rev-vdW-DF2 run on OH-terminated α-cristobalite SiO2(101) with 4.9 single Si-OH groups per nm², band of the Si-O stretch of O bonded to Hf and Si (mixed with the Hf-O stretch of O bonded to Hf and Si; one mode per cell) at the reacting site before the step O-HfCl3* + H2 → O-HfHCl2* + HCl (earlier: HfCl4 binds at O-H and loses Cl as HCl), cell covering 1.6 square nanometres (remark: not checked against measurements) finished: IR band intensity per simulation cell (electric field along the surface normal) = 320 km/mol
DFT-PBEsol run on amorphous Si3N4 with surface NH2 (4.3 nm⁻²) and NH (4.3 nm⁻²), band of the Si-N stretch of NH2 bonded to Si (mixed with the wag of NH2 bonded to Si; the lower in wavenumber of 2 such; one mode per cell) at the reacting site before the step N-H* + SiMe3(NMe2) → N-SiMe3* + HNMe2, cell covering 1.2 square nanometres (remark: not checked against measurements; one small patch, and a learned potential made the glass; rough, from few k-points) finished: sum of the two in-plane components of the infrared intensity per cell = 140 km/mol